Computed values

r2SCAN on HSE06 geometries run on 4H-carborundum, O–Mg complex (Oᵢ–Mg_{Si}), 4H polytype, charge -1, spin 1/2, on the quasi-cubic site of Si, about Cs symmetry, nucleus: C with 4 Si at 1.86 to 1.90 Å, 2.83 Å from the atom with the most spin, mean of 2 alike (remark: in a test radical the isotropic part was over 25% off the all-electron value) finished: ¹³C isotropic hyperfine parameter a_iso = 22.9 MHz, dipolar part of the ¹³C hyperfine interaction, (A∥ − A_iso)/2 = 4.18 MHz